Computed values

When thermal atomic layer deposition of Mo on Mo(110) from MoF₆ and Si₂H₆, with MoF₆ dosed first (doses: 10 Pa for 2 s then 100 Pa for 10 s, with 5 s purges) is calculated with a mean-field microkinetic model on rev-vdW-DF2 (worse than guessing on published processes) (remark: this model missed its lab check; some by-products' volatility is assumed; by-products leave only because the model's crowding weakens their binding; self-limited growth), the net growth per cycle (GPC) of Mo at 100 °C is 7.9 atoms/nm², the net growth per cycle (GPC) of Mo at 200 °C is 7.9 atoms/nm², the net growth per cycle (GPC) of Mo at 300 °C is 11 atoms/nm² and the net growth per cycle (GPC) of Mo at 400 °C is 11 atoms/nm².

When the gas-phase dissociative ionization e⁻ + GeMeI3 → GeI3 + CH3⁺ + 2 e⁻ is calculated with PBE0-D3(BJ)//ωB97X-D3(BJ) (remark: not checked against measurements), the 0 K thermochemical limit for the reaction is 12.86 eV.

We ran HSE06-D3(BJ)//r2SCAN+rVV10 on the reaction SiH4(g) + Cl* → SiH3* + HCl(g) (exchange with a surface group; the two bonds swap partners) at a surface Ge atom next to Ge on chlorine-passivated silicon (001) surface with 2×1 periodicity (2.36 nm² surface cell) (remark: not checked against measurements; includes a rearrangement after desorption; other bonds change too) and found that its desorption energy of the gas-phase product is -0.12 eV.

We ran HSE06 on Si replacing Li (Si_Li) in ferroelectric lithium niobate [R3c] and found that its d_NN(Si–O) at q = +3 is 1.79 angstrom, its Δr(Si) from the lattice site, q = +3 is 0.24 angstrom, its d_NN(Si–O) at q = +1 is 1.75 angstrom and its Δr(Si) from the lattice site, q = +1 is 0.28 angstrom.

We ran r2SCAN+rVV10 on the originally bare (101̄0) face of wurtzite-type ZnO after uptake of 6.0 HF molecules per square nanometer (1.34 nm² surface cell) (remark: a rebuilt layer, which a real surface needn't reach) and found that its shift of the vacuum level from the unmodified surface, relative to the potential deep in the slab is 0.83 eV.

When interstitial Zn (Znᵢ) in macedonite (lead titanate) is calculated with r2SCAN with HSE06 band edges (remark: a lower state may be missing; a further charge may be stable), the highest thermodynamically stable charge state is 2 e and the minimum stable charge q_min is 0.00 e.

When a free pair of neutral krypton and molybdenum atoms (pair energy minus the sum of the isolated-atom energies, lowest state found) is calculated with scalar-relativistic MP2 (remark: not checked against measurements), the pair potential V(r) at r = 1 Å is 195.1 eV, the pair potential V(r) at r = 1.1 Å is 128.1 eV, the pair potential V(r) at r = 1.2 Å is 84.69 eV, the pair potential V(r) at r = 1.3 Å is 57.08 eV, the pair potential V(r) at r = 1.4 Å is 38.81 eV and the pair potential V(r) at r = 1.5 Å is 26.21 eV.

We ran PBE0-D3(BJ)//ωB97X-D3(BJ) on dissociative electron ionisation of an isolated CHF₂OCH₃ molecule into CH₃OCF₂⁺, atomic hydrogen and 2 outgoing electrons (parent molecule: difluoromethyl methyl ether) and found that its 0 K thermochemical limit for the reaction is 11.46 eV.

When clean NiAl(110) with adsorbed CF₃ (intact molecule, surface coverage 1.08 nm^-2) is calculated with rev-vdW-DF2 (remark: the same calculation in r2SCAN+rVV10 missed its lab check; at best metastable, as a reacted form is lower in r2SCAN+rVV10), the electronic adsorption energy ΔE_ads, exothermic negative is -1.63 eV.

When Y (single atom) / free-standing pristine 1L 1H-MoTe₂ is calculated with HSE06+rVV10 on r2SCAN+rVV10 geometries (remark: the same calculation in r2SCAN+rVV10 missed its lab check), the E_sheet + E_free atom − E_sheet+atom at the most stable site is 3.94 eV and the penetration transition-state energy vs. free atom is -1.77 eV.

We ran r2SCAN+rVV10 on the reaction Si(nBu)(OH)3 → Si(nBu)(OH)2* + OH* (Si(nBu)(OH)3 = butyltrihydroxysilane) on amorphous HfO₂ with 6.7 OH/nm² (1.19 nm² supercell) (remark: one patch of a glass that a learned potential made; other bonds change too) and found that its q_Bader of the reacting Hf atom at the transition state is 2.73 e and its q_Bader of the reacting Si atom at the transition state is 3.19 e.

When the etch step (*Si)SiF3 → *SiF + SiF2(g) (SiF2 leaving; once the site has reacted with 2 HF) on H-terminated Si(100)-(2×1), one H per dimer atom (1.18 nm² surface cell) is calculated with transition-state theory on ωB97M-V//r2SCAN+rVV10 with a CCSD(T) cluster correction (remark: r2SCAN+rVV10 missed its lab check on barriers), the log10(k/s⁻¹) for barrier crossing at 25 °C is -25.7, the log10(k/s⁻¹) for barrier crossing at 250 °C is -8.8 and the log10(k/s⁻¹) for barrier crossing at 600 °C is 0.1.

When Ti on Si's site in GeSi3 [P-4m2] (an ordered alloy, on the 2g site with 2 Si + 2 Ge neighbours at a mean 2.38 Å, with the pure elements as reservoirs) is calculated with HSE06 (remark: a hybrid suits this metal reservoir poorly; not checked against measurements), the energy of defect formation with the Fermi level at the gap centre is 1.86 eV, the stable charge state q at midgap E_F is 0.00 e, the formation energy at the VBM for charge state 0 is 1.86 eV and the formation energy at the VBM for charge state -1 is 2.68 eV.

When thermal ALD of Ru on Ru(0001) from Ru(chd)(CO)3, then O2, then NH3 (doses: 10 Pa for 2 s then 100 Pa for 10 s then 100 Pa for 10 s, with 5 s purges, chd: 1,3-cyclohexadiene) is calculated with a mean-field microkinetic model on rev-vdW-DF2 (worse than guessing on published processes) (remark: this model missed its lab check; the model has no sink for the precursor's carbon, so any that stays limits growth; no sign that the precursor is stable; rests on which adsorbates are assumed to crowd each other; the precursor may go on decomposing, so the real window may end far lower; the film may be impure; by-products leave only because the model's crowding weakens their binding), the upper temperature limit of the ALD window (scanned from 50 to 400 °C) is 100 °C.

We ran r2SCAN on HSE06 geometries on interstitial F neighboring Al replacing Si (Fᵢ–Al_Si) in quartz (silica) [P3₂21] (charge +1, spin 1/2, about C1 symmetry, nucleus: Si with 4 O at 1.60 to 1.62 Å, 3.63 Å from the atom with the most spin) (remark: a lower, rearranged state exists; HSE06, which gave the structure, may spread the hole too far) and found that its Voronoi atomic spin population ρ is -0.004 electrons.

We ran r2SCAN+rVV10 on charge-compensated Sc-doped HfO₂, space group Pbcn (No. 60), 6.25% cation-site doping, 1.56% of O sites vacant (unstressed, disorder represented by a single Hf₃₀Sc₂O₆₃ quasirandom cell) (remark: not checked against measurements) and found that its energy relative to the polar o-phase (Pca2_1) is 83.4 meV per formula unit.